Computed values

| Compound | Symmetry | System | Theory | Remark | Overall reaction energy per atom removed [eV] |
|---|---|---|---|---|---|
| Al2O3 bulk phase | R-3c | etch reaction 1/2 Al2O3(s) + 3 HCl(g) + TMEDA(g) → AlCl3(TMEDA)(g) + 1.5 H2O(g) (TMEDA = tetramethylethylenediamine) | r²SCAN+rVV10 | - | -0.36 |
| (100) surface of β-ZrF4 with one ZrF4 unit added | - | reaction Zr* + 4 F* + 2 HCl(g) → ZrF2Cl2(g) + 2 HF(g) at the added Zr atom (originally bonded to 6 F), 1.54 nm² cell | RPBE//r²SCAN+rVV10 | r2SCAN+rVV10 missed its lab check on which materials etch | 0.27 |
| HfF4 in the amorphous phase | - | reaction Hf* + 4 F* + 3 SiI4(g) → Hf vacancy + HfFI3(g) + 3 SiFI3(g) at a top Hf atom (originally bonded to 6 F), 1.39 nm² cell | r²SCAN+rVV10 | this method missed its lab check on which materials etch; one site of one small amorphous model | 2.26 |
| bare amorphous HfO2 | - | reaction Hf* + 4 CH3OH(g) → Hf vacancy holding 4 H + Hf(OCH3)4(g) at a top Hf atom (originally bonded to 5 O), 1.19 nm² cell | RPBE//r²SCAN+rVV10 | r2SCAN+rVV10 missed its lab check on which materials etch; one patch of a glass that a learned potential made | -1.73 |
| α-AlF3(01-12) at the pentacoordinated surface site | - | reaction Al* + 3 F* + HI(g) → Al vacancy + AlF2I(g) + HF(g) at a top Al atom (originally bonded to 5 F), 1.92 nm² cell | RPBE//r²SCAN+rVV10 | r2SCAN+rVV10 missed its lab check on which materials etch | 3.51 |
| 5-coordinated surface site of GaF3 (01-12) | - | reaction Ga* + 3 F* + TMEDA(g) → Ga vacancy + GaF3(TMEDA)(g) (TMEDA = tetramethylethylenediamine) at a top Ga atom (originally bonded to 5 F), 2.01 nm² cell | HSE06-D3(BJ)//r²SCAN+rVV10 | not checked against measurements | 2.13 |
| fluorinated bixbyite In2O3(111), F areal density 3.4 × 10¹⁴ cm⁻² | - | reaction In* + 3 F* + Si(CH3)3(OCH3)(g) → In vacancy + InF2(OCH3)(g) + SiF(CH3)3(g) at a top In atom (originally bonded to 3 O and 3 F), 1.78 nm² cell | ωB97M-V//r²SCAN+rVV10 | r2SCAN+rVV10 missed its lab check on which materials etch | 6.47 |